According to transition-state theory on RPBE with PBEsol's prefactor, the isolated Al adatom on Rh(111) at an A step (square microfacet) (remark: the same calculation in r2SCAN+rVV10 missed its lab check on barriers) has a hopping rate per path for step descent at 25 °C of 290000 s⁻¹, a hopping rate per path for step descent at 100 °C of 7.6e+06 s⁻¹, a hopping rate per path for step descent at 250 °C of 3.2e+08 s⁻¹ and a hopping rate per path for step descent at 400 °C of 2.5e+09 s⁻¹.
According to transition-state theory on RPBE with PBEsol's prefactor, a lone aluminum adatom at an A step on Al(111) whose edge has titanium in every second site (remark: the same calculation in r2SCAN+rVV10 missed its lab check on barriers; probably depends on the cell's size; the slab's magnetism may be an artefact; the added element's arrangement is assumed) has a hopping rate per path for step descent at 25 °C of 65000 s⁻¹, a hopping rate per path for step descent at 100 °C of 2.5e+06 s⁻¹, a hopping rate per path for step descent at 250 °C of 1.6e+08 s⁻¹ and a hopping rate per path for step descent at 400 °C of 1.6e+09 s⁻¹.